Simulation summary

Within SCAN+rVV10, Sc3AlTe6 [No. 148] is found to have an electron effective mass of 0.53 m_e.
Within rev-vdW-DF2, BiInSb2Te6 [Pm] is found to have a cell volume per atom of 32.8 Å3/atom.
Pb at the Tl position (Pb_{Tl}) (12-fold site) in AgTl3Te2 [No. 14] (1 of 12 replaced) was studied in HSE06, where its substitution energy E_sub equals 0.78 eV.
Within HSE06, a neutral Sc monovacancy (V_{Sc}) in Sc2AgGa [No. 225] (32-atom simulation cell, with respect to the elemental phases) (remark: doubtful: it includes the strain energy of another functional's geometry) is found to have a formation energy of 2.15 eV.
The (100) facet of YSc2N3 [No. 129] (thickness t = 9.8 Å) was studied in r2SCAN, where its ionization potential equals 3.14 eV.
The (10-10) facet of ordered YPt2In0.5Ga0.5 [No. 164] (thickness t = 11.5 Å) was studied in optB86b-vdW, where its WF equals 3.94 eV.
As substituting for S in Sc2GeS [R-3m] (1 in 7) was studied in r2SCAN, where its lattice parameter a equals 3.784 Å, its cell length c equals 19.01 Å, its average distance from the dopant site to its 6 nearest neighbors equals 2.707 Å and its volume change per atom equals 0.784 %.
Within r2SCAN, SrAgVTe3 [No. 11] is found to have a magnetic moment per atom of 0.34 μB per atom.